According to HSE06-D3(BJ)//r2SCAN+rVV10, the reaction O-MoCl4* + AlHMe2 → O-MoHCl3* + AlMe2Cl (ligand swap with a co-reactant; following O-H* + MoCl5 → O-MoCl4* + HCl; the grafted Mo is bonded to one O of the surface) on α-cristobalite SiO2(101) with 4.9 single Si-OH groups per nm² (surface cell area 1.63 nm²) (remark: not checked against measurements; a lower path may exist) has an activation barrier (from the adsorbed state) of 0.05 eV, a transition-state energy (relative to the separated reactants) of -1.75 eV, a reverse barrier (from the adsorbed products) of 0.33 eV and an overall barrier (largest rise from any state to a later one, desorption included) of 1.17 eV.

At the r2SCAN+rVV10 level, the reaction SnCl3* → SnCl2* + Cl* (decomposition of an adsorbed fragment; the group's Cl moves to a surface Si atom that is three or more bonds from its site, and its Sn atom bonds to a surface Si atom that is three or more bonds from its site) at the two atoms of one dimer (Si-SnCl3 and Si-Cl) on otherwise clean Si(001)-2×1 (2.36 nm² cell) (remark: this method missed its lab check on barriers; a higher saddle may lie on the way; the saddle covers only a later part of the step; the surface rearranged as it relaxed) shows an activation barrier (from the start of the path) of 0.10 eV, a reverse barrier of 0.01 eV and an overall barrier (largest rise from any state to a later one) of 0.10 eV.